Calculated properties

Within PBE+D3(BJ), TiMo3Se4Te4 in P3m1 is found to have an average volume per atom of 22.0 Å³/atom.
Within DFT-PBE, RbGaF4 in I-4m2 is found to have an average electron effective mass of 0.67 m0.